Computed values

crystal; case; theory; remark; resonant phonon-scattering frequency [THz]
4H-carborundum; substitutional Ga on the C site (Ga_C), 4H phase, h site of the C sublattice, +1 charge state, spin moment 2 μB; HSE06 (partly with r²SCAN force constants) + T-matrix; "not checked against measurements; the defect's scattering is probably a little low; a weak resonance can come from the cell's size; leaves out scattering by the defect's spin or reorientation; from a small supercell, whose images affect the defect strongly"; 4.1